Simulation summary

formula	space group	system	functional	remark	result
Ru(C2H5)Cp(CO)2 adsorbed on Ru(0001)	-	-	rev-vdW-DF2	-	ΔZPE of adsorption -0.04 eV; net charge of the adsorbed species by Bader analysis -0.84 e; change in work function due to adsorption of one adsorbate per 1.59 nm² -0.84 eV; wavenumber of the stiffest harmonic adsorbate mode 3169 1/cm
an O vacancy in amorphous InGaZnO4	-	mean over sites	HSE06 hybrid DFT	a learned potential made the glass; probably too shallow; leaves out levels buried in the valence band, so may be too shallow; some of its traps are shallow in r2SCAN, and may ionise in a larger cell	E<sub>d</sub> − E<sub>C</sub> (filled KS defect level), q = 0 -1.27 eV
In-Ga-Zn oxide (amorphous, 1:2:1 metal atomic ratio)	-	O atom (bonded to 2 In and 2 Ga; 2.93 Å from the defect) at interstitial H (charge -1; as H on metal; nearest metals In at 1.8 Å, Ga at 2.2 Å, Ga at 2.7 Å, Zn at 3.1 Å and In at 3.1 Å)	LAK on r2SCAN geometries	such values missed their lab check; a learned potential made the glass; usually not the lowest form at this charge	¹⁷O quadrupole coupling C_Q (eQV_zz/h) -2.07 MHz
gaseous CH2Cl	-	name: chloromethyl radical	PBE0-D3(BJ)//ωB97X-D3(BJ)	-	adiabatic ionisation energy 8.86 eV
an isolated pair of neutral Ar and Mo atoms	-	lowest electronic state found, relative to the separate atoms	scalar-relativistic CCSD(T)	not checked against measurements	potential energy of interaction with the atoms 0.35 Å apart 3761.4 eV; potential energy of interaction with the atoms 0.4 Å apart 2624.3 eV; potential energy of interaction with the atoms 0.45 Å apart 1871.4 eV; potential energy of interaction with the atoms 0.5 Å apart 1377.7 eV; potential energy of interaction with the atoms 0.6 Å apart 801.6 eV; potential energy of interaction with the atoms 0.7 Å apart 493.9 eV
rutile TiO2 with 2 Sn for Ti in 8 formula units	-	one quasi-random cell, stress-free, space group P1, the ideal rutile cell's axes a ≤ b, single domain at 0 K and fixed strain	r2SCAN+rVV10 with PBEsol's Born charges and ε∞	this method missed its lab check; functionals disagree on how polar it is; the cell is polar, so this may be a frozen ferroelectric's response; undoped rutile TiO2 comes out much too soft	lowest principal static dielectric constant 59.8; intermediate principal component of the diagonalized static dielectric tensor 102; static relative permittivity ε<sub>r</sub> (maximum principal value) 241
cleavage of a bond to H in SiH<sub>2</sub>N(C(CH<sub>3</sub>)(NCH<sub>3</sub>))(CH<sub>3</sub>)* forming SiHN(C(CH<sub>3</sub>)(NCH<sub>3</sub>))(CH<sub>3</sub>)* and H* on iridium (111)	-	-	rev-vdW-DF2	not checked against measurements	energy change of the surface reaction, each species adsorbed on its own -0.82 eV
the reaction OH* → H* + O* on Al/Co-terminated CoAl(110)	-	-	r2SCAN+rVV10//rev-vdW-DF2	the same calculation in rev-vdW-DF2 missed its lab check; the slab's lower magnetic state isn't used	forward activation barrier from the adsorbed reactant 0.97 eV
bixbyite In<sub>2</sub>O<sub>3</sub>	-	K-on-In substitution, In(S<sub>6</sub>) site, q = -2	r2SCAN meta-GGA	-	K off-site displacement Δr 0.00 Å
TaF<sub>5</sub> on am-SiO<sub>2</sub> with a surface OH concentration of 4.1×10¹⁴ cm⁻²	-	adsorbed without dissociation, 0.69/nm²	r2SCAN+rVV10	this method missed its lab check; one small patch, and a learned potential made the glass; counts from the monomer, though the vapour can be largely dimers; the surface is metastable, as it has a lower form	electronic adsorption energy ΔE<sub>ads</sub>, exothermic negative -1.42 eV
Os<sub>2</sub>Al<sub>3</sub>	I4/mmm, #139	Al vacancy	r2SCAN meta-GGA	this method missed its lab check on diffusion in compounds; uses lower magnetic states in which it wasn't relaxed	effective defect formation energy in the stoichiometric compound at 300 °C 2.53 eV
TiN (100), bare	-	reaction [C5H4N]* + Ru(chd)(CO)3 → [C5H4N]Ru(chd)(CO)2* + CO (Ru(chd)(CO)3 = tricarbonyl(1,3-cyclohexadiene)ruthenium) at a full inhibitor layer of pyridine (bound by pyridine → C5H4N* + ½ H2; 4.5 per nm²), A = 1.78 nm² per cell	optB88-vdW//r2SCAN+rVV10	not checked against measurements; from a constrained structure, not a true saddle	transition-state energy relative to the separated reactants 5.82 eV
splitting of adsorbed cyclo[CH(SiCl<sub>2</sub>)CHCHCHCH] into adsorbed Cp and adsorbed SiCl<sub>2</sub> on the Si-terminated (10-12) facet of TaSi<sub>2</sub>	-	-	r2SCAN+rVV10//rev-vdW-DF2	the same calculation in rev-vdW-DF2 missed its lab check; no saddle was found on the path	energy barrier of the proposed pathway from the adsorbed reactant 0.99 eV
amorphous ternary oxide containing indium and gallium in a mole ratio of 2 to 1	-	O atom (bonded to 1 In and 2 Ga; 3.28 Å from the defect) at an O vacancy holding two H (charge +2; as one H on metal and a hydroxyl; the missing O was bonded to 3 In and 1 Ga; nearest metals In at 2.1 Å, Ga at 2.1 Å, In at 2.4 Å, In at 2.6 Å and In at 3.3 Å)	LAK on r2SCAN geometries	such values missed their lab check; a learned potential made the glass	¹⁷O quadrupole coupling C_Q (eQV_zz/h) 5.70 MHz
a-Al<sub>2</sub>O<sub>3</sub> with 7.2 F/nm²	-	reaction Al* + F* + HNMe2(g) → Al(NMe2)* + HF(g) at a top Al atom (originally bonded to 2 O and 2 F), surface area of 1.11 nm² per cell	HSE06-D3(BJ)//r2SCAN+rVV10	not checked against measurements; one patch of a glass that a learned potential made; the surface is metastable, as it has a lower form	ΔE of ligand uptake 0.87 eV
MoF<sub>2</sub> on C/Mo(110) at an C precoverage of 10.7 atoms/nm²	-	in-plane cell area 1.12 nm²	optB88-vdW//rev-vdW-DF2	the same calculation in rev-vdW-DF2 missed its lab check on clean surfaces; the surface itself rearranges; the layer rearranges into a higher form than its reference, and a lower one may exist; the layer has a lower arrangement that the search missed; may include a further rebuilding of the surface	E<sub>f</sub> [reference phases: Mo(s), HF(g), H<sub>2</sub>(g)] -4.32 eV; E<sub>ads</sub> − E<sub>ads</sub>(clean surface), positive if weaker -2.14 eV